Calculations on a (100)-cut slab of B1-GaN (Fm-3m) with 8 cationic layers and vacuum on both sides (2 by 2 cell, each surface having taken up 2 H$_2$O for every 36 Å²) with r2SCAN on r2SCAN+rVV10 geometries (remark: not checked against measurements; it may have no barrier to the lower form; sensitive to the arrangement of H; only metastable) yield an abs(E$_{vac}$(top face) − E$_{vac}$(bottom face)) of 0.00 eV.
With HSE06 on r2SCAN+rVV10 geometries, we obtain for a free-standing (110) slab of tetragonal (P42/nmc) HfO$_2$ with 6 cation layers (indices for (a, b, c) = (3.6, 3.6, 5.2) Å, 1 NH$_3$(ads) per 26 Å² on each side) (remark: not checked against measurements; it may have no barrier to the lower form; sensitive to the arrangement of H; only metastable) an abs(E$_{vac}$(top face) − E$_{vac}$(bottom face)) of 0.02 eV.
Calculations on a free-standing Hf$_{0.5}$Zr$_{0.5}$O$_2$ slab (parent phase: antipolar orthorhombic Pbca, orientation: (001), cation layers: 6) (cations ordered in alternating Hf and Zr planes, 2 HF added to each face of the 53 Å² surface cell, Miller indices for a 10.0 × 5.2 × 5.1 Å cell) with PBEsol on r2SCAN+rVV10 geometries (remark: not checked against measurements; sensitive to the arrangement of H) yield an abs(E$_{vac}$(top face) − E$_{vac}$(bottom face)) of 0.00 eV.